Within r2SCAN, SrWO4 (Cmc21) is found to have a refractive index for light polarized along the a axis of 2.238, an index of refraction for b-polarized light of 2.056 and a refractive index for polarisation parallel to the c-axis of 2.111. Experimentally, SrWO4 (I41/a) has a refractive index of 1.8618 (at 589 nm, in the basal plane). Experimentally, SrWO4 (scheelite, I41/a) has a refractive index of 1.9157 (single crystal, at 435.8 nm, along c, minimum deviation prism).
LuGaO3 (No. 185) was studied in r2SCAN, where its refractive index n⊥ for polarisation normal to c equals 1.990 and its refractive index for polarisation parallel to the c-axis equals 1.996.
Within r2SCAN, Ag2IF·H2O (No. 4) is found to have a nz of 1.891, a refractive index for light polarized along the a axis of 2.223 and an index of refraction for b-polarized light of 2.269.
ordered BeSiAs0.5P1.5 (No. 5) was studied in r2SCAN, where its n for E ∥ (θ = 3° from z, φ = 0° from x) equals 2.975, its index of refraction for b-polarized light equals 2.985 and its n for E ∥ (θ = 87° from z, φ = 180° from x) equals 3.010.
BaCaMgBi2 (Cmc21) was studied in r2SCAN, where its refractive index for light polarized along the a axis equals 3.283, its index of refraction for b-polarized light equals 3.282 and its refractive index for polarisation parallel to the c-axis equals 3.268.
Within r2SCAN, MoO3 (molybdenum trioxide) (No. 7) is found to have a n for E ∥ (θ = 58° from z, φ = 0° from x) of 2.112, a n for E ∥ (θ = 32° from z, φ = 180° from x) of 2.378 and an index of refraction for b-polarized light of 2.380. In experiments on MoO3 (Pnma), the refractive index is 2.3.
Ca2MgAs2 (No. 36) was studied in r²SCAN and r²SCAN+rVV10, where its refractive index for light polarized along the a axis equals 2.797, its index of refraction for b-polarized light equals 2.791 and its refractive index for polarisation parallel to the c-axis equals 2.778.
HfP2S6 (No. 43) was studied in r²SCAN and r²SCAN+rVV10, where its refractive index for light polarized along the a axis equals 1.998, its index of refraction for b-polarized light equals 2.167 and its refractive index for polarisation parallel to the c-axis equals 2.380.